crystal & case & method & shortest bond length from Zn to the ligand's amine N [Å] & longest bond length from Zn to the ligand's amine N [Å] & bond length from Zn to hydroxide [Å] & shortest bond length from Zn to water [Å] & longest bond length from Zn to water [Å] \\
\hline
[Zn(C$_{2}$H$_{8}$N$_{2}$)(OH)(H$_{2}$O)$_{2}$]⁺(aq) & distorted trigonal bipyramidal, singlet, ligand bound by 2 amine N; ligand, in any protonation state: ethylenediamine & B3LYP-D4/C-PCM with no outer waters & 2.095 & 2.161 & 1.923 & 2.133 & 2.314 \\